Simulation summary

Task: estimate the EAM (force field) result for the (001) facet of Pt2AuAg8 (C2/m) (thickness t = 12.2 Å).
Answer: surface energy 1.72 J m⁻²

Task: estimate the LDA result for the (10-10) surface of CaCu2Si (R-3m) (7.1 Å film) (remark: doubtful: it includes the strain energy of another functional's geometry).
Answer: surface energy 1.54 J m⁻²

Task: estimate the r2SCAN result for the (10-10) facet of RuCo3 (P-3m1) (thickness t = 11.1 Å).
Answer: surface energy 2.15 J m⁻²

Q: What does HSE03 give for the (110) facet of HfZr4N (P-1) (thickness t = 3.7 Å) (remark: doubtful: it includes the strain energy of another functional's geometry)?
A: The surface energy is 1.95 J m⁻².

Q: What does PET-OMAD-S (machine-learned potential) give for the (11-20) surface of ZnAlSbTe (R3m) (6.5 Å film)?
A: The surface energy is 0.48 J m⁻².

Q: What does PET-MAD-S 1.6 (machine-learned potential) give for the (11-20) facet of Cs3GaF6 (R-3) (thickness t = 13.4 Å)?
A: The surface energy is 0.28 J m⁻².

Task: estimate the r2SCAN result for the (100) facet of α-VIr (Cmmm) (thickness t = 8.6 Å).
Answer: surface energy 3.45 J m⁻²

Q: What does r2SCAN+SOC give for the (110) facet of Pd2InAl (P4/mmm) (thickness t = 17.3 Å) (remark: doubtful: it includes the strain energy of another functional's geometry)?
A: The surface energy is 1.09 J m⁻².

Task: estimate the HSE06 result for the (010) surface of TiPtSi2 (Pmn21) (16.7 Å film) (remark: doubtful: it includes the strain energy of another functional's geometry).
Answer: surface energy 1.64 J m⁻²

Q: What does PBEsol give for the (010) facet of V5Ru6Si (Cmmm) (thickness t = 12.7 Å)?
A: The surface energy is 2.87 J m⁻².

Task: estimate the PBEsol result for the (010) surface of Pb3CdSeTe3 (Cm) (8.8 Å film).
Answer: surface energy 0.33 J m⁻²

Task: estimate the LDA result for the (100) facet of Zr2Co2Sn (P4/mbm) (thickness t = 10.6 Å) (remark: doubtful: it includes the strain energy of another functional's geometry).
Answer: surface energy 2.01 J m⁻²

Q: What does HSE06 give for the (001) facet of RbCuTe3 (C2/c) (thickness t = 11.5 Å) (remark: doubtful: it includes the strain energy of another functional's geometry)?
A: The surface energy is 0.14 J m⁻².

Q: What does HISS give for the (101) facet of TiAu2 (I4/mmm) (thickness t = 15.8 Å) (remark: doubtful: it includes the strain energy of another functional's geometry)?
A: The surface energy is 1.95 J m⁻².

Task: estimate the PBEsol result for the (110) facet of Hf2RuRh (P4/mmm) (thickness t = 6.8 Å).
Answer: surface energy 2.06 J m⁻²

Q: What does HISS give for the (100) facet of YPt2GaGe (P4/nmm) (thickness t = 6.2 Å) (remark: doubtful: it includes the strain energy of another functional's geometry)?
A: The surface energy is 1.38 J m⁻².